Computed values

wet chemical oxidation of the Si-Ge bond in SiGe (cluster model Si(OH)3-Ge(SiH3)3) by aqueous H2O2, 3 additional explicit water molecules, 1 M etchant, stepwise oxidation by r2SCAN-D4/SMD//B3LYP-D4 (remark: this method missed its lab check; ωB97M-V's barriers for Ge and SiGe are far above those from measured etch rates) → Gibbs free energy barrier at 25 °C (largest rise from the reactants or any preceding minimum) 53.7 kJ/mol, log10(k_Eyring/s⁻¹) per bond at 25 °C with 1 mol/L etchant 3.4
the aqueous cleavage of the Ga-As bond of Ga(OH)2(H2O)-AsH2 (a cluster model of GaAs) by acetic acid, 3 further explicit waters, etchant at 1 mol/L, a path on which the metal first binds the new group by PBE0-D3(BJ)/SMD//B3LYP-D4 (remark: this method missed its lab check; the metal has fewer neighbors than in many solids, so may react far more easily than its film; the metal may hold too few waters; ωB97M-V's barriers on metals are below measured ones) → Gibbs free energy barrier at 25 °C (largest rise from the reactants or any preceding minimum) 64.7 kJ/mol, log10(k_Eyring/s⁻¹) per bond at 25 °C with 1 mol/L etchant 1.5
the aqueous cleavage of the Si-O bond of Si(OSiH3)F2-OSiH3 (a cluster model of SiO2) by F⁻, 1 further explicit water, etchant at 1 mol/L, associative path by r2SCAN-D4/SMD//B3LYP-D4 (remark: this method missed its lab check; with so few waters the barrier may be far off) → Gibbs free energy barrier at 25 °C (largest rise from the reactants or any preceding minimum) 77.7 kJ/mol, log10(k_Eyring/s⁻¹) per bond at 25 °C with 1 mol/L etchant -0.8
aqueous cleavage of the Si-O bond of Si(NH2)2(OH)-OSiH3 (a cluster model of silicon oxynitride) by HO2⁻ (keeping its O-O bond), plus 3 explicit H2O, etchant conc. 1 M, proceeding associatively on a path other than the lowest found by PBE0-D3(BJ)/SMD//B3LYP-D4 (remark: this method missed its lab check) → Gibbs free energy barrier at 25 °C (largest rise from the reactants or any preceding minimum) 56.0 kJ/mol